DFT results

Q: What does LAK on r2SCAN geometries give for a Ga atom (bonded to 4 O at 1.80 to 1.86 Å) in amorphous ternary oxide containing indium and gallium in a mole ratio of 1 to 5 (defect-free, quenched sample 4) (remark: such values missed their lab check; a learned potential made the glass)?
A: The C_Q (e²qQ/h) of ⁷¹Ga is -20.1 MHz.

Q: What does LAK on r2SCAN geometries give for a Ga atom (bonded to 5 O; 3.82 Å from the defect) at an O vacancy (charge +2; the missing O was bonded to 1 Ga and 2 Zn; nearest metals Ga at 2.2 Å, Zn at 2.4 Å, Zn at 2.6 Å, Ga at 3.2 Å and Ga at 3.5 Å) in In-Ga-Zn oxide (amorphous, 1:4:1 metal atomic ratio) (remark: such values missed their lab check; a learned potential made the glass; includes a lasting rearrangement of the glass)?
A: The C_Q (e²qQ/h) of ⁷¹Ga is 19.3 MHz.

Task: estimate the r2SCAN with semicore states result for a Ga atom (bonded to 4 O at 1.82 to 1.86 Å) in amorphous In-Ga oxide (In:Ga = 1:2) (defect-free, quenched sample 6) (remark: such values missed their lab check; a learned potential made the glass).
Answer: C_Q (e²qQ/h) of ⁷¹Ga -10.9 MHz

Task: estimate the r2SCAN with semicore states result for a Ga atom (bonded to 4 O at 1.82 to 1.86 Å) (the 2nd highest in coupling of 3 such) in amorphous ternary oxide containing gallium and zinc in a mole ratio of 5 to 1 (defect-free, quenched sample 3) (remark: such values missed their lab check; a learned potential made the glass; the sign means little, as η is near 1).
Answer: C_Q (e²qQ/h) of ⁷¹Ga 15.8 MHz

Q: What does LAK on r2SCAN geometries give for a Ga atom (bonded to 4 O; 2.88 Å from the defect) at interstitial H (charge -1; as H on metal; nearest metals Ga at 1.6 Å, Zn at 2.1 Å, Ga at 2.3 Å, Ga at 2.9 Å and Ga at 3.1 Å) in amorphous Ga-Zn oxide (Ga:Zn = 2:1) (remark: such values missed their lab check; a learned potential made the glass; usually not the lowest form at this charge; includes a lasting rearrangement of the glass)?
A: The C_Q (e²qQ/h) of ⁷¹Ga is 17.9 MHz.

Task: estimate the LAK on r2SCAN geometries result for a Ga atom (with a share of the trapped electrons; neighbours O at 1.88, 1.88 and 1.91 Å; nearest metal In at 2.58 Å; 3.11 Å from the defect) at an O vacancy holding one H (charge -1; as H on metal; the missing O was bonded to 3 In; nearest metals In at 1.8 Å, In at 2.3 Å, In at 2.5 Å, Zn at 2.9 Å and Ga at 3.0 Å) in In-Ga-Zn oxide (amorphous, 2:3:1 metal atomic ratio) (remark: such values missed their lab check; a learned potential made the glass; metals trap two of the electrons, and in HSE06 such forms are almost never as stable as charge +1).
Answer: C_Q (e²qQ/h) of ⁷¹Ga 9.5 MHz and electric field gradient asymmetry parameter 0.84